Simulation summary

Crystal & System & Functional & Remark & Bader charge of C (ground state) [e] & Bader charge of C (with the core hole, counting its charge) [e] & Adsorbate's gain of Bader electrons with the core hole (which overstates the charge transfer) & Range of the initial-state C 1s shifts over the like atoms (highest less lowest) [eV] \\
\hline
amorphous SiO$_{2}$ with 4.1 OH groups/nm² & C atom (in a molecule with no bond to the surface; bonded to O and Mo; one of 6 alike) of intact adsorbed Mo(CO)6, coverage = 0.69/nm2 & r²SCAN on r²SCAN+rVV10 geometries & one small patch, and a learned potential made the glass; the surface is metastable, as it has a lower form & 0.93 & 0.39 & 0.04 & 0.40 \\